When kotulskite (PdTe) (+0.75% shear strain between [1-100] and [0001]) is calculated with SevenNet-0 (machine-learned potential) (remark: without LO-TO splitting), the ω_max(Γ) is 102 1/cm.

When Ni4 Pd3 (I4/mmm) (on the lattice of Ni4Ag3) is calculated with hybrid DFT (HSE06), the net magnetization is 0.67 Bohr magnetons per atom.

When Ba2 O9 Pb1 Ru3 (R-3m) is calculated with SevenNet-l3i5 (machine-learned potential), the Voigt–Reuss–Hill shear modulus is 23.58 GPa, the polycrystalline Young's modulus (Hill) is 66.06 GPa, the elastic stiffness constant C11 is 163.7 GPa, the elastic stiffness constant C12 is 92.88 GPa, the elastic stiffness constant C13 is 74.47 GPa and the elastic stiffness constant C33 is 187.2 GPa.

We ran PET-OMat-S (machine-learned potential) on Al1 Ni2 Pd1 (P4/mmm) and found that its compression modulus is 179 GPa.

When CdSc2SnO6 (R3) (+1% uniaxial strain along [0001]) is calculated with TASK, the theoretical Eg is 4.22 eV.

We ran SG4 on Sb2 Se1 Y3 (Immm) and found that its electronic density of states near the Fermi level (within about 0.2 eV) is 0.294 states/eV per atom.

When Mg2 Sn1 Te3 (P-3m1) is calculated with MACE-MPA-0 (machine-learned potential), the compression modulus is 40 GPa.

We ran DFT (r2SCAN) on BaAg2ZnSb (Imm2) and found that its average volume per atom is 25.1 A^3/atom.

We ran MGGAC on ZnAl2O4 spinel (Fd-3m) (+1.5% shear strain between [001] and [110]) (remark: doubtful) and found that its directionally averaged hole effective mass (harmonic mean) is 0.998 m_0.

We ran r2SCAN+rVV10 on L10 MnGa (P4/mmm) (remark: not the ground state; doubtful: it relaxed to a cell whose proportions differ from the given one's by over 8%) and found that its net magnetization is 0.00 Bohr magnetons per atom.

We ran DFT (r2SCAN) on F1 O2 Pd1 (C2221) and found that its compression modulus is 83 GPa.

When Gd3InO (Pm-3m) is calculated with DFT (PBEsol), the average volume per atom is 21.8 A^3/atom.

We ran WC on Co4 Si4 Ti1 V3 (Pm) and found that its electronic density of states near the Fermi level (within about 0.4 eV) is 0.774 states/eV per atom.

When ScAgCd2 (Fm-3m) is calculated with DFT (r2SCAN) (remark: without LO-TO splitting), the ω_max(Γ) is 209 1/cm.

When La3 Pb4 (Immm) is calculated with SOGGA, the electronic density of states near the Fermi level (within about 0.2 eV) is 0.681 states/eV per atom.

When C5 Cl3 Mn1 O5 Sn1 (P21/c) (+2% biaxial strain in the (001) plane, other dimensions held) is calculated with rVV10, the theoretical minimum vertical band gap is 3.070 eV.

When ZrTe5 (Cmcm) (+0.75% shear strain between [001] and [010]) is calculated with r2SCAN+D3(BJ), the theoretical Eg is 0.00 eV. In the lab, unstrained ZrTe5 (Cmcm) shows an optical gap of 0.07 eV (single crystal, sample B, sample-dependent absorption onset, optical conductivity).

We ran SevenNet-l3i5 (machine-learned potential) on Ge1 Pd1 Pt1 Si1 (Pm) (remark: without LO-TO splitting) and found that its ω_max(Γ) is 352 1/cm.

When Ge1 N1 (Pnnm) is calculated with DFT (PBEsol), the compression modulus is 73 GPa.

We ran HSE06+D3(BJ) on Br3 V1 (C2/m) (spins ferromagnetic) and found that its ΔHf is -1.45 eV/atom. Measurements on Br3 V1 (R-3) find a formation enthalpy of -107 kcal/mol (298 K).

We ran PET-OMat-S+D3(BJ) (machine-learned potential) on C2H6N10O2 (P-1) (at 2 GPa) (remark: without LO-TO splitting) and found that its ω_max(Γ) is 2987 1/cm.

When Hf1 In4 Rh6 Ti1 (Amm2) (-1% biaxial strain in the (001) plane) is calculated with PET-MAD-S 1.6 (machine-learned potential) (remark: doubtful: it relaxed to a cell whose proportions differ from the given one's by over 8%), the strain energy is 2.670 meV atom⁻¹ and the average in-plane stress (tensile positive) is -2.606 GPa.

When Cd6 S2 Se1 Te3 (P3m1) (+2% uniaxial strain along [0001], other dimensions held) is calculated with hybrid DFT (HSE06), the theoretical minimum vertical band gap is 0.869 eV, the strain energy is 2.532 meV atom⁻¹ and the axial stress under uniaxial loading (tensile positive) is 1.549 GPa.

When Al1 In1 S3 (P63/mmc) is calculated with DFT (r2SCAN), the directionally averaged hole effective mass (harmonic mean) is 0.880 m_0.